Calculated properties

According to DFT (r2SCAN), LiSc2Ge2 in P4/mbm, no. 127 has a net spin moment of 0.00 μ_B/atom.

According to DFT (r2SCAN), Cr3GeN in Cmcm, no. 63 has a net spin moment of 0.00 μ_B/atom.

At the DFT (r2SCAN) level, tetragonal diruthenium trisilicide in P-4c2, no. 116 shows a net spin moment of 0.00 μ_B/atom.

According to DFT (r2SCAN), Ta4C2N in I4/mmm, no. 139 has a net spin moment of 0.00 μ_B/atom.

According to DFT (r2SCAN), Ta3VC3 in R3m, no. 160 has a net spin moment of 0.00 μ_B/atom.

At the DFT (PBE) level, Zr2Ni7 in C2/m, no. 12 shows a net spin moment of 0.00 μ_B/atom.

According to PBE0, BaPb3F8 in Pm has a net spin moment of 0.00 μ_B/atom.

At the DFT (r2SCAN) level, CsAuTe in Pnma, no. 62 shows a net spin moment of 0.00 μ_B/atom.

According to DFT (r2SCAN), CsCl-type ScAs in Pm-3m has a net spin moment of 0.00 μ_B/atom.

At the DFT (r2SCAN) level, CaMnAsF in P4/nmm, no. 129 shows a net spin moment of 0.00 μ_B/atom.

At the r2SCAN+rVV10 level, KSc(C2O4)2·2H2O in P6222, no. 180 shows a net spin moment of 0.00 μ_B/atom.

According to r2SCAN+rVV10, CsPSO6 in P21, no. 4 has a net spin moment of 0.00 μ_B/atom.